First-principles data

| Formula | Theory | Remark | Migration barrier of the F_Rh–V_Rh complex in the [1-10] direction [eV] | Migration barrier of the F_Rh–V_Rh complex in the [11-4] direction [eV] | F interstitial migration barrier along [1-10] [eV] | F interstitial migration barrier along [11-4] [eV] |
|---|---|---|---|---|---|---|
| F diffusion in the Σ9 symmetric tilt grain boundary of fcc Rh with (221) boundary plane and [1-10] tilt axis | RPBE | the same calculation in r2SCAN missed its lab check | 0.94 | 1.17 | 0.07 | 2.05 |